First-principles data

crystal & symmetry & case & method & calculated band-gap energy [eV] \\
\hline
tetragonal ordered BaTe$_{0.5}$Se$_{0.5}$ & P4/mmm & superlattice period 3 + 3 & r²SCAN & 1.75 \\